First-principles data

crystal  space group  functional  average DOS within approximately ±0.4 eV of the Fermi level [states/eV per atom]
Ru6MgAs2P2  Amm2  PBE  0.628